Calculated properties

According to PBEsol, AgTlSe in Pnma (biaxial ε$_∥$ = -1.6%, (010) plane) has an energy relative to the unstrained cell of 1.972 meV/atom and a mean in-plane stress, positive in tension of -0.854 GPa.
According to PET-OMat-S (machine-learned potential), infinite-layer CaCuO$_2$ (+1.6% equibiaxial strain in (110), other strain components zero) has an energy relative to the unstrained cell of 5.300 meV/atom and a mean in-plane stress, positive in tension of 4.198 GPa.
At the r2SCAN+D3(BJ) level, Ga4Al4TeSe7 in P3m1 (-2% uniaxial strain along [11-20]) shows an energy relative to the unstrained cell of 3.036 meV/atom and a uniaxial stress, positive in tension of -1.946 GPa.
According to PBEsol, ZnAlAsS in R3m (biaxial ε$_∥$ = +2%, (10$\bar{1}$0) plane) has an energy relative to the unstrained cell of 7.117 meV/atom and a mean in-plane stress, positive in tension of 2.658 GPa.
According to LDA, MgAlIn2 in I-4m2 (-1.5% biaxial strain in the (001) plane) (remark: doubtful) has an energy relative to the unstrained cell of 3.031 meV/atom.
According to PBEsol, rhombohedral LaGaO$_3$ (biaxial ε$_∥$ = +1.2%, (0001) plane) has an energy relative to the unstrained cell of 3.829 meV/atom and a mean in-plane stress, positive in tension of 4.314 GPa.
At the PET-OMat-S (machine-learned potential) level, MoPt$_3$ in Pmmn (biaxial ε$_∥$ = -0.8%, (100) plane) shows an energy relative to the unstrained cell of 2.838 meV/atom and a mean in-plane stress, positive in tension of -3.889 GPa.
At the r2SCAN level, ordered Ge$_{0.7}$Si$_{0.3}$ in R3m (biaxial ε$_∥$ = +1.6%, (11$\bar{2}$0) plane) shows an energy relative to the unstrained cell of 6.384 meV/atom and a mean in-plane stress, positive in tension of 2.847 GPa.